Formula, Case, Functional, Vacuum-aligned lowest empty level of the slab after reaction and purge of any gaseous product [eV]
low-cristobalite SiO₂(101) carrying 4.9 single (Q³) SiOH groups per 100 Å², "reaction OH* + AcOH → OAc* + H2O (surface group's replacement), 1.63 nm² cell", HSE06-D3(BJ)//r2SCAN+rVV10, -1.31
β-Si₃N₄(0001) functionalized with 6.0 NH₂ and 6.0 NH per square nanometer, "reaction N-Ta(NtBu)(NEt2)2* + NH3 + NH3 → N-Ta(NtBu)(NH2)(NEt2)* + HNEt2 + NH3 (co-reactant's ligand exchange; following N-H* + Ta(NtBu)(NEt2)3 → N-Ta(NtBu)(NEt2)2* + HNEt2; the grafted Ta is bonded to one NH of the surface), 1.50 nm² cell", HSE06-D3(BJ)//r2SCAN+rVV10, -0.96